Calculated properties

Formula	Symmetry	System	Functional	Remark	Result
La$_{6}$Co$_{2}$Pd	-	(11-20) film, about 14 Å thick ({10-10} on the underlying hexagonal axes)	HSEsol	-	calculated bandgap energy 0.00 eV
Ti6Sn2O	P-3m1	(0001) surface, 9.4 Å film	r2SCAN	-	work function Φ 4.33 eV
HfVCo$_{4}$	F$\bar{4}$3m, No. 216	-	optB86b-vdW	-	N(E) within ~0.4 eV of E$_{F}$ 1.644 states/eV per atom; spin polarization around the Fermi energy -2.86 %; highest spin magnetic moment among all atomic sites 0.248 Bohr magnetons
Si$_{2}$CGe	Pmc2$_{1}$, No. 26	-	LDA	-	N(E) within ~0.4 eV of E$_{F}$ 0.096 states/eV per atom
L12 Ni3Ge	Pm-3m	(111) surface, 6.1 Å film	LDA	-	N(E) within ~0.2 eV of E$_{F}$ 1.255 states/eV per atom
CaNbO3	R3c	Ag substituting for Ca, 1 in 6	PBEsol+DMFT	-	maximum dynamically screened moment of a d shell in the paramagnetic state 0.229 Bohr magnetons; largest instantaneous d-shell moment m$_{inst}$ 1.489 Bohr magnetons
Ti$_{4}$AgAl$_{5}$	P4/mmm, No. 123	-	r2SCAN+D3(BJ)	-	average volume per atom 15.8 Å3/atom
ScZrBi	P4/nmm, No. 129	(001)-oriented surface, 7.9 Å film	HSE06	doubtful: it includes the strain energy of another functional's geometry	surface formation energy 0.69 J/m2
CsKRb$_{2}$Ca$_{4}$As$_{4}$	I4mm, No. 107	-	r2SCAN-L	-	absorption edge at α = 10 μm⁻¹ 2.395 eV; reflectivity at 589 nm 26.49 %; index of refraction at 589 nm 3.106; Im(ñ) at 589 nm 0.203; index of refraction at 193 nm 1.094; Im(ñ) at 193 nm 1.176
Sc$_{7}$Cl$_{12}$	R$\bar{3}$, No. 148	Al$_{Sc}$ center (6-fold site), 1 in 14	HSE06	-	energy of substitution 3.00 eV
Mg$_{6}$Rh$_{2}$Pt	P$\bar{3}$m1, No. 164	Ir$_{Pt}$ center, 1 in 4	SevenNet-l3i5 (machine-learned potential)	-	energy of substitution 1.24 eV
Y$_{8}$CoAu$_{2}$	C2/m, No. 12	-	r2SCAN	-	mass per unit volume 6.656 g/cc; mean nearest-neighbour distance 2.870 angstrom; a-axis lattice constant 17.44 angstrom; unit cell dimension b 5.137 angstrom; unit cell dimension c 6.758 angstrom; interaxial angle β in the conventional cell 106.4 deg
Zr$_{2}$Ti$_{2}$CrN$_{5}$	I4mm, No. 107	-	PBEsol	not the ground state	average volume per atom 10.3 Å3/atom
HgPb$_{2}$Br$_{4}$	C2/m, No. 12	(001)-oriented surface, 14.4 Å film	HSE12s	-	calculated smallest direct gap 2.770 eV
LiAgAlGaS$_{4}$	I$\bar{4}$, No. 82	-	PBEsol	-	C44 30.89 GPa; Γ-point frequency of the computational cell's topmost phonon branch 432.2 cm⁻¹; enthalpy of mixing ΔH$_{mix}$ from the I$\bar{4}$ end members LiAgAl$_{2}$S$_{4}$ and LiAgGa$_{2}$S$_{4}$ 2.586 meV per atom; Hill-averaged Poisson ratio 0.332; speed of sound (longitudinal, polycrystalline) 5.012 km s⁻¹; polycrystalline transverse sound velocity 2.512 km s⁻¹
HfTeSe4	-	sheet	HSE06	-	ionization potential (IP) 5.95 eV